1. h-BN (space group P63/mmc), N on B's site next to N on B's site, at the measured lattice, charge -1, spin 1/2, about C1 symmetry, nucleus: N with 3 N at 1.40 to 1.46 Å, part of the defect, 2.74 Å from the atom with the most spin: r2SCAN on HSE06 geometries (remark: a lower, rearranged state exists) quadrupolar coupling constant CQ for nitrogen-14 -7.89 MHz, net unpaired spin inside the atomic Voronoi polyhedron 0.009 electrons
2. 2H-AlN, (Li(Al) + B(Al)) complex, charge 0, spin 1, about C1 symmetry, nucleus: N with 3 Al at 1.89 to 1.90 Å and 1 Li at 2.27 Å, 3.46 Å from the atom with the most spin: r2SCAN on HSE06 geometries quadrupolar coupling constant CQ for nitrogen-14 4.70 MHz, net unpaired spin inside the atomic Voronoi polyhedron 0.651 electrons
3. wurtzite GaN (space group P63mc), As on N's site next to Mn on Ga's site, charge +2, spin 1, about C3v symmetry, nucleus: N with 1 Mn at 1.81 Å and 3 Ga at 2.01 to 2.03 Å, 1.81 Å from the atom with the most spin, mean of 3 alike: r2SCAN on HSE06 geometries quadrupolar coupling constant CQ for nitrogen-14 0.51 MHz, net unpaired spin inside the atomic Voronoi polyhedron -0.035 electrons